Simulation summary

When the gas-phase ion-pair dissociation e⁻ + SnCl₂Br₂ → SnClBr₂⁺ + Cl⁻ + e⁻ is calculated with ωB97M-V//ωB97X-D3(BJ) (remark: not checked against measurements), the thermodynamic threshold energy at 0 K is 8.31 eV. When dissociative electron attachment to gas-phase CrO₂Cl(NH₂) yielding Cl⁻ and CrO₂(NH₂) is calculated with r2SCAN-D4//ωB97X-D3(BJ) (remark: not checked against measurements; the double hybrid and the other functionals disagree), the thermodynamic threshold energy at 0 K is -0.09 eV. We ran PBE0-D3(BJ)//ωB97X-D3(BJ) on the gas-phase dissociative electron attachment e⁻ + Si(OMe)2(OEt) → Si(OMe)(OEt) + OCH3⁻ (remark: not checked against measurements) and found that its thermodynamic threshold energy at 0 K is 1.40 eV. We ran B2GP-PLYP-D3(BJ)//ωB97X-D3(BJ) on the gas-phase ion-pair formation e⁻ + PMe2(SMe) → PMe2⁺ + SMe⁻ + e⁻ (remark: not checked against measurements) and found that its thermodynamic threshold energy at 0 K is 8.99 eV. When the gas-phase dissociative ionization e⁻ + GeMe3(vinyl) → GeMe2(vinyl)⁺ + CH3 + 2 e⁻ is calculated with ωB97M-V//ωB97X-D3(BJ) (remark: not checked against measurements), the thermodynamic threshold energy at 0 K is 9.56 eV. When the gas-phase ion-pair formation e⁻ + Al(SiMe3)Cl → Al(SiMe3)⁺ + Cl⁻ + e⁻ is calculated with B2GP-PLYP-D3(BJ)//ωB97X-D3(BJ) (remark: not checked against measurements), the thermodynamic threshold energy at 0 K is 6.96 eV. When the gas-phase dissociative ionization e⁻ + C2HF3 → CF2=CH + F⁺ + 2 e⁻ (parent molecule: trifluoroethylene) is calculated with PBE0-D3(BJ)//ωB97X-D3(BJ), the thermodynamic threshold energy at 0 K is 22.50 eV. We ran r2SCAN-D4//ωB97X-D3(BJ) on the gas-phase ion-pair formation e⁻ + Mo(CO)3 → Mo(CO)2⁻ + CO⁺ + e⁻ (remark: not checked against measurements) and found that its thermodynamic threshold energy at 0 K is 15.25 eV. We ran PBE0-D3(BJ)//ωB97X-D3(BJ) on the gas-phase ion-pair formation e⁻ + GeH2(NHMe2) → GeH(NHMe2)⁺ + H⁻ + e⁻ (remark: not checked against measurements) and found that its thermodynamic threshold energy at 0 K is 8.44 eV. We ran PBE0-D3(BJ)//ωB97X-D3(BJ) on Cl atom elimination upon electron attachment to isolated ZnCl₂(PH₃) yielding ZnCl(PH₃)⁻ as fragments held weakly together (remark: not checked against measurements) and found that its thermodynamic threshold energy at 0 K is 2.54 eV. When the gas-phase ion-pair dissociation e⁻ + GaH₃(OH₂) → GaH₂(OH₂)⁺ + H⁻ + e⁻ is calculated with r2SCAN-D4//ωB97X-D3(BJ) (remark: not checked against measurements), the thermodynamic threshold energy at 0 K is 8.63 eV. We ran ωB97M-V//ωB97X-D3(BJ) on the gas-phase dissociative ionization e⁻ + GaMe(O2CH) → GaMe⁺ + O2CH + 2 e⁻ (remark: not checked against measurements) and found that its thermodynamic threshold energy at 0 K is 10.96 eV. We ran r2SCAN-D4//ωB97X-D3(BJ) on the gas-phase electron-impact dissociative ionization RhCl(CO)₂ + e⁻ → Cl⁺ + Rh(CO)₂ + 2e⁻ (remark: not checked against measurements) and found that its thermodynamic threshold energy at 0 K is 16.85 eV. When the gas-phase dissociative ionization e⁻ + GaCl2(NEtMe) → GaCl2⁺ + NEtMe + 2 e⁻ is calculated with B2GP-PLYP-D3(BJ)//ωB97X-D3(BJ) (remark: not checked against measurements), the thermodynamic threshold energy at 0 K is 11.33 eV. When the gas-phase dissociative ionization e⁻ + Ru(dmbd)(CO) → Ru(CO)⁺ + dmbd + 2 e⁻ (dmbd: 2,3-dimethylbutadiene) is calculated with ωB97M-V//ωB97X-D3(BJ) (remark: not checked against measurements; far from the other functionals), the thermodynamic threshold energy at 0 K is 9.92 eV. When the gas-phase ion-pair formation e⁻ + Ni(allyl)2 → Ni(allyl)⁺ + allyl⁻ + e⁻ is calculated with PBE0-D3(BJ)//ωB97X-D3(BJ) (remark: not checked against measurements), the thermodynamic threshold energy at 0 K is 9.63 eV. We ran ωB97M-V//ωB97X-D3(BJ) on the gas-phase dissociative ionization e⁻ + PH3 → PH2 + H⁺ + 2 e⁻ (remark: not checked against measurements) and found that its thermodynamic threshold energy at 0 K is 16.96 eV. When the gas-phase dissociative ionization e⁻ + SeO2(OH)2 → SeO2(OH)⁺ + OH + 2 e⁻ is calculated with r2SCAN-D4//ωB97X-D3(BJ) (remark: not checked against measurements), the thermodynamic threshold energy at 0 K is 12.94 eV. We ran r2SCAN-D4//ωB97X-D3(BJ) on the gas-phase electron-impact dissociative ionization HfF₂(OH)₂ + e⁻ → F⁺ + HfF(OH)₂ + 2e⁻ (remark: not checked against measurements) and found that its thermodynamic threshold energy at 0 K is 24.42 eV. We ran CCSD(T)//ωB97X-D3(BJ) on the gas-phase ion-pair formation e⁻ + SiMe2(iPr) → SiMe2⁻ + iPr⁺ + e⁻ (remark: not checked against measurements) and found that its thermodynamic threshold energy at 0 K is 9.33 eV. We ran B2GP-PLYP-D3(BJ)//ωB97X-D3(BJ) on the gas-phase ion-pair dissociation e⁻ + SiF₂Br → SiFBr⁺ + F⁻ + e⁻ (remark: not checked against measurements) and found that its thermodynamic threshold energy at 0 K is 11.01 eV. When the gas-phase dissociative ionization e⁻ + CHFClBr → CHFBr + Cl⁺ + 2 e⁻ is calculated with PBE0-D3(BJ)//ωB97X-D3(BJ), the thermodynamic threshold energy at 0 K is 16.35 eV. We ran r2SCAN-D4//ωB97X-D3(BJ) on the gas-phase ion-pair formation e⁻ + SiMeI3 → SiI3⁻ + CH3⁺ + e⁻ (remark: not checked against measurements) and found that its thermodynamic threshold energy at 0 K is 10.39 eV. We ran PBE0-D3(BJ)//ωB97X-D3(BJ) on the electron-impact fragmentation of MoF₅(OH) gas into the positive ion MoF₅⁺ and the negative ion OH⁻ (remark: not checked against measurements) and found that its thermodynamic threshold energy at 0 K is 11.22 eV.